KHCO₃ [P2₁/c] was studied in r²SCAN+rVV10, where its lattice vibrational free energy at 50 K equals 133 meV atom⁻¹, its lattice vibrational free energy at 100 K equals 131 meV atom⁻¹, its lattice vibrational free energy at 200 K equals 120 meV atom⁻¹, its lattice vibrational free energy at 298 K equals 104 meV atom⁻¹, its lattice vibrational free energy at 600 K equals 27 meV atom⁻¹ and its lattice vibrational free energy at 1000 K equals -121 meV atom⁻¹. BaBiCuSe₃ [P2₁/m] was studied in r²SCAN+rVV10, where its lattice vibrational free energy at 50 K equals 18 meV atom⁻¹, its lattice vibrational free energy at 100 K equals 11 meV atom⁻¹, its lattice vibrational free energy at 200 K equals -18 meV atom⁻¹, its lattice vibrational free energy at 298 K equals -59 meV atom⁻¹, its lattice vibrational free energy at 600 K equals -228 meV atom⁻¹ and its lattice vibrational free energy at 1000 K equals -513 meV atom⁻¹. Within DFT-r2SCAN, Sr₂CaPtO₆ [P2₁/c] is found to have a lattice vibrational free energy at 50 K of 56 meV atom⁻¹, a lattice vibrational free energy at 100 K of 54 meV atom⁻¹, a lattice vibrational free energy at 200 K of 42 meV atom⁻¹, a lattice vibrational free energy at 298 K of 21 meV atom⁻¹, a lattice vibrational free energy at 600 K of -79 meV atom⁻¹ and a lattice vibrational free energy at 1000 K of -268 meV atom⁻¹. MnPt7 [Fm-3m] was studied in DFT-r2SCAN, where its lattice vibrational free energy at 50 K equals 23 meV atom⁻¹, its lattice vibrational free energy at 100 K equals 17 meV atom⁻¹, its lattice vibrational free energy at 200 K equals -7 meV atom⁻¹, its lattice vibrational free energy at 298 K equals -43 meV atom⁻¹, its lattice vibrational free energy at 600 K equals -196 meV atom⁻¹ and its lattice vibrational free energy at 1000 K equals -460 meV atom⁻¹. Within DFT-r2SCAN, Pt₅AgSi [P4/mmm] is found to have a lattice vibrational free energy at 50 K of 26 meV atom⁻¹, a lattice vibrational free energy at 100 K of 20 meV atom⁻¹, a lattice vibrational free energy at 200 K of -4 meV atom⁻¹, a lattice vibrational free energy at 298 K of -40 meV atom⁻¹, a lattice vibrational free energy at 600 K of -192 meV atom⁻¹ and a lattice vibrational free energy at 1000 K of -452 meV atom⁻¹. Within r²SCAN+U, Mn₃SiO₄F₂ [Pnma] is found to have a lattice vibrational free energy at 50 K of 66 meV atom⁻¹, a lattice vibrational free energy at 100 K of 64 meV atom⁻¹, a lattice vibrational free energy at 200 K of 55 meV atom⁻¹, a lattice vibrational free energy at 298 K of 37 meV atom⁻¹, a lattice vibrational free energy at 600 K of -53 meV atom⁻¹ and a lattice vibrational free energy at 1000 K of -228 meV atom⁻¹. Within r²SCAN+rVV10, AlSiAsS [P3m1] is found to have a lattice vibrational free energy at 50 K of 49 meV atom⁻¹, a lattice vibrational free energy at 100 K of 47 meV atom⁻¹, a lattice vibrational free energy at 200 K of 34 meV atom⁻¹, a lattice vibrational free energy at 298 K of 13 meV atom⁻¹, a lattice vibrational free energy at 600 K of -93 meV atom⁻¹ and a lattice vibrational free energy at 1000 K of -291 meV atom⁻¹. Within DFT-r2SCAN, Cu₆ZrWS₈ [F4̄3m] is found to have a lattice vibrational free energy at 50 K of 38 meV atom⁻¹, a lattice vibrational free energy at 100 K of 34 meV atom⁻¹, a lattice vibrational free energy at 200 K of 16 meV atom⁻¹, a lattice vibrational free energy at 298 K of -11 meV atom⁻¹, a lattice vibrational free energy at 600 K of -137 meV atom⁻¹ and a lattice vibrational free energy at 1000 K of -362 meV atom⁻¹. Within DFT-r2SCAN, YNi₃Ga₂ [P6/mmm] is found to have a lattice vibrational free energy at 50 K of 31 meV atom⁻¹, a lattice vibrational free energy at 100 K of 28 meV atom⁻¹, a lattice vibrational free energy at 200 K of 10 meV atom⁻¹, a lattice vibrational free energy at 298 K of -19 meV atom⁻¹, a lattice vibrational free energy at 600 K of -151 meV atom⁻¹ and a lattice vibrational free energy at 1000 K of -386 meV atom⁻¹. RbFe₂Se₃ [Cmcm] was studied in r²SCAN+rVV10, where its lattice vibrational free energy at 50 K equals 26 meV atom⁻¹, its lattice vibrational free energy at 100 K equals 20 meV atom⁻¹, its lattice vibrational free energy at 200 K equals -5 meV atom⁻¹, its lattice vibrational free energy at 298 K equals -40 meV atom⁻¹, its lattice vibrational free energy at 600 K equals -193 meV atom⁻¹ and its lattice vibrational free energy at 1000 K equals -455 meV atom⁻¹. Within r²SCAN+U, ScVO₃ [R3̄] is found to have a lattice vibrational free energy at 50 K of 68 meV atom⁻¹, a lattice vibrational free energy at 100 K of 67 meV atom⁻¹, a lattice vibrational free energy at 200 K of 61 meV atom⁻¹, a lattice vibrational free energy at 298 K of 48 meV atom⁻¹, a lattice vibrational free energy at 600 K of -29 meV atom⁻¹ and a lattice vibrational free energy at 1000 K of -186 meV atom⁻¹. AgGaCr4S8 [F-43m] was studied in DFT-r2SCAN, where its lattice vibrational free energy at 50 K equals 45 meV atom⁻¹, its lattice vibrational free energy at 100 K equals 43 meV atom⁻¹, its lattice vibrational free energy at 200 K equals 31 meV atom⁻¹, its lattice vibrational free energy at 298 K equals 9 meV atom⁻¹, its lattice vibrational free energy at 600 K equals -98 meV atom⁻¹ and its lattice vibrational free energy at 1000 K equals -298 meV atom⁻¹. ZrTi₂Ga₄ [I4/mmm] was studied in DFT-r2SCAN, where its lattice vibrational free energy at 50 K equals 33 meV atom⁻¹, its lattice vibrational free energy at 100 K equals 30 meV atom⁻¹, its lattice vibrational free energy at 200 K equals 13 meV atom⁻¹, its lattice vibrational free energy at 298 K equals -15 meV atom⁻¹, its lattice vibrational free energy at 600 K equals -143 meV atom⁻¹ and its lattice vibrational free energy at 1000 K equals -372 meV atom⁻¹. MgCo6P4 [P-6m2] was studied in DFT-r2SCAN, where its lattice vibrational free energy at 50 K equals 51 meV atom⁻¹, its lattice vibrational free energy at 100 K equals 50 meV atom⁻¹, its lattice vibrational free energy at 200 K equals 40 meV atom⁻¹, its lattice vibrational free energy at 298 K equals 22 meV atom⁻¹, its lattice vibrational free energy at 600 K equals -74 meV atom⁻¹ and its lattice vibrational free energy at 1000 K equals -258 meV atom⁻¹. Within DFT-r2SCAN, Sr₂PtH₆ [Cmce] is found to have a lattice vibrational free energy at 50 K of 130 meV atom⁻¹, a lattice vibrational free energy at 100 K of 127 meV atom⁻¹, a lattice vibrational free energy at 200 K of 117 meV atom⁻¹, a lattice vibrational free energy at 298 K of 102 meV atom⁻¹, a lattice vibrational free energy at 600 K of 30 meV atom⁻¹ and a lattice vibrational free energy at 1000 K of -110 meV atom⁻¹. CrN [Cmcm] was studied in DFT-r2SCAN, where its lattice vibrational free energy at 50 K equals 79 meV atom⁻¹, its lattice vibrational free energy at 100 K equals 78 meV atom⁻¹, its lattice vibrational free energy at 200 K equals 74 meV atom⁻¹, its lattice vibrational free energy at 298 K equals 63 meV atom⁻¹, its lattice vibrational free energy at 600 K equals -4 meV atom⁻¹ and its lattice vibrational free energy at 1000 K equals -146 meV atom⁻¹.